DFT results

## Pt<sub>5</sub>Ag<sub>4</sub> (I4/mmm)
DFT-r2SCAN results
density of states within about 0.4 eV of the Fermi level: 0.677 states/eV per atom

## NbIr<sub>2</sub>Co (P4/mmm), Co-site Mn (MnCo), 1 of 8 replaced
DFT-HSE06 results
density of states within about 0.4 eV of the Fermi level: 0.323 states/eV per atom
spin polarisation near the Fermi level: -30.42 %
net spin moment of the cell: 15.75 μB
largest spin moment on one atom: 3.980 μB

## Be<sub>12</sub>Ti (C2/m), neutral Ti-on-Be antisite defect (TiBe) (12-fold site), 26-atom supercell
DFT-r2SCAN results
density of states within about 0.4 eV of the Fermi level: 0.213 states/eV per atom

## In<sub>6</sub>N<sub>2</sub>AsPSb<sub>2</sub> (Cm)
DFT-r2SCAN results
density of states within about 0.4 eV of the Fermi level: 0.158 states/eV per atom
highest zone-centre vibration of the computed cell: 497.3 cm⁻¹
energy of mixing from In3NAsSb and In3NPSb in the P3m1 structure: 0.372 meV/atom

## Zr4IrPt7Ag4 (Immm), middle pair
HSEsol results
density of states within about 0.4 eV of the Fermi level: 0.308 states/eV per atom

## ZrTiN (Pmmn), Hf substituting for Zr, 12.5% Hf
v2-sregTM results
density of states within about 0.4 eV of the Fermi level: 0.689 states/eV per atom

## YZnIn<sub>2</sub> (P4/mmm), neutral Y-on-In antisite defect (YIn), 32-atom supercell
EV93 results
density of states within about 0.4 eV of the Fermi level: 0.432 states/eV per atom

## Ba<sub>3</sub>FeN<sub>3</sub> (P6<sub>3</sub>/m), N-site Cl (ClN), 1 of 12 replaced
DFT-r2SCAN results
density of states within about 0.4 eV of the Fermi level: 0.189 states/eV per atom
net spin moment of the cell: 0.001 μB
largest spin moment on one atom: 2.599 μB